Simulation summary

Compound & System & Method & Remark & Core-level As 3d binding-energy shift (relative to the perfect crystal) [eV] \\
\hline
gallium(III) arsenide & Ga_i defect, charge +1, atom: As with 5 Ga at 2.46 to 2.88 Å, 2.9 Å from the defect & PBEsol ΔSCF on r²SCAN geometries & such values missed their lab check; one k-point can split like atoms by about 0.3 eV & 0.26 \\